Simulation summary

At the DFT (LDA) level, GaB2P3 (P3m1, #156) (under biaxial strain of -0.8% in the (0001) plane) shows a cell volume per atom of 13.9 Å3/atom.
According to DD-RSH-CAM, AlB3N4 (P-43m, #215) ([110] axis strained uniaxially by -1.5%) has a calculated energy gap of 5.68 eV.
According to DFT (r2SCAN), In5SnBi2SbTe (P1, #1) has an average nearest-neighbor distance around Bi (CN = 4) of 2.920 Å.
According to DFT (r2SCAN), Au3Al (P4/mmm, #123) (remark: without LO-TO splitting) has an ω_max(Γ) of 160 1/cm.
According to r2SCAN+D3(BJ), Cd4SSe3 (R3m, #160) (under biaxial strain of +1% in the (0001) plane) has an E(ε) − E(0) of 1.505 meV atom⁻¹ and an average of the two in-plane principal stresses (tension taken as positive) of 0.875 GPa.
At the DFT (r2SCAN) level, YTiRuAg (P4mm, #99) shows a cell volume per atom of 18.6 Å3/atom.
According to r2SCAN+D3(BJ)+SOC, Pd3TeS3Se2 (Cm, #8) has a cell volume per atom of 19.0 Å3/atom.
As measured, TaCo3 (α, Cu3Au type, Pm-3m) has a density of 12.25 g/cm³ (X-ray density, metastable phase, X-ray diffraction). At the DFT (r2SCAN) level, TaCo3 (Pmmn, #59) shows a mass density of 12.14 g/cc, a ⟨d_NN⟩ of 2.446 Å, an a of 4.200 Å, a unit-cell edge length b of 4.979 Å, a c of 4.678 Å and a ⟨d⟩ from the Co site to its 12 NNs of 2.586 Å.
According to PET-OMAD-S (machine-learned potential), TaNbRu6 (P4/mmm, #123) has a cell volume per atom of 14.3 Å3/atom.
At the r2SCAN+D3(BJ) level, BaCu2O2 (I41/amd, #141) (shear strain of +2.25% between the [001] and [100] directions) shows a calculated energy gap of 1.59 eV.
At the DFT-PBEsol level, PbCdSn2Te4 (P2/m) (-0.8% uniaxial strain along [001]) shows an E(ε) − E(0) of 0.274 meV atom⁻¹ and a tension-positive uniaxial stress of -0.356 GPa.
At the hybrid DFT (HSE06) level, CaGa2O4 (Fd-3m) shows a calculated energy gap of 4.55 eV.
At the r2SCAN+D3(BJ) level, PdSe2Br6 (P-1, #2) (at 2 GPa) shows a cell volume per atom of 27.3 Å3/atom.
According to hybrid DFT (HSE06), Ca2MgZnGa4Al2 (C222, #21) has a density of states within about 0.4 eV of the Fermi energy of 0.197 states/eV per atom, a G_Hill of 47.89 GPa, a VRH-averaged elastic modulus E of 113.3 GPa, a highest zone-center phonon frequency of the computed cell of 312.6 1/cm, a ΔH_mix relative to CaMgGa2Al (I-4m2) and CaZnGa2Al (I-4m2) of 4.314 meV atom⁻¹ and a Poisson's ratio (Hill) of 0.183.
According to SevenNet-l3i5 (machine-learned potential), Zn7S4TeSe2 (Cm, #8) has a lowest zone-centre optic mode frequency (negative when imaginary) of 38.40 1/cm.
According to r2SCAN+SOC, Au2PtZn4 (R-3m, #166) has an E_form of -0.33 eV/atom.
According to hybrid DFT (HSE06), Ga3NPSb (P3m1, #156) has a bulk elastic modulus of 81 GPa.
At the r2SCAN+D3(BJ) level, carbon diselenide (CSe2) (C2221, #20) shows a cell volume per atom of 20.5 Å3/atom.
At the DFT (r2SCAN) level, CaSrSb (I4/mmm) shows an elastic stiffness constant C44 of 23.06 GPa, a Poisson's ratio (Hill) of 0.190, a polycrystalline longitudinal elastic wave velocity v_l of 3.981 km/s, a transverse acoustic velocity v_T in polycrystalline form of 2.463 km/s and a θ_D^el of 247.8 K.
At the PET-OMAD-S (machine-learned potential) level, BaAg2PtSi (I4mm, #107) shows a bulk elastic modulus of 80 GPa.
According to DFT-PBEsol, niobium gallium carbide MAX phase ((11-20) plane strained biaxially by +2.4%, remaining dimensions unchanged) has a lowest zone-centre optic mode frequency (negative when imaginary) of 73.88 1/cm.
At the DFT-PBEsol level, TiRuSi (Pnma, #62) (remark: without LO-TO splitting) shows an ω_max(Γ) of 439 1/cm.
At the MACE-MPA-0 (machine-learned potential) level, Li3PTeSe3 (Cm, #8) shows a lowest zone-centre optic mode frequency (negative when imaginary) of 43.31 1/cm.
According to DFT-PBEsol, BeZnTe2 (P-4m2, #115) ([110] axis strained uniaxially by -0.8%) has a lowest zone-centre optic mode frequency (negative when imaginary) of 72.82 1/cm, a ⟨ε_∞⟩ of 8.239, a Tr(κ_L)/3 at 300 K of 21.05 W/m·K, a κ_L (⊥ c, 300 K) of 22.10 W/m·K, a c-axis lattice thermal conductivity at 300 K of 18.97 W/m·K and an isotopically pure lattice thermal conductivity κ_pure at 300 K, averaged over x, y and z of 22.89 W/m·K.